First-principles data

SiO2 on Si0.75Ge0.25(001) strained to Si, Si dangling bond (backed by two Si and one Ge, a model of the Pb1 centre) near the interface, 1.0 Å into the Si0.75Ge0.25 from interface 1, total charge -1, reaction: Si-H + H in a bond of the channel → bare Si + H2
functional: r2SCAN
remark: one path at one site in one model; the bonds that change differ from those named; the products have a lower arrangement; the same calculation in HSE06 missed its lab check
energy of the final state relative to the neutral dangling bond alone, H2 in the gas and an electron at the conduction edge of Si0.75Ge0.25: 0.14 eV

a Si dangling bond (backed by two Ge and one O) near the interface of HfO2/SiO2 on Si0.75Ge0.25(001) strained to Si, 0.4 Å into the Si0.75Ge0.25 from interface 4, the lower (001) face of Si0.75Ge0.25 against SiO2, total charge -1, reaction: Si-H + H in a bond of the channel → bare Si + H2
functional: HISS
remark: one path at one site in one model; the bonds that change differ from those named; the products have a lower arrangement; the same calculation in HSE06 missed its lab check
energy of the final state relative to the neutral dangling bond alone, H2 in the gas and an electron at the conduction edge of Si0.75Ge0.25: -0.07 eV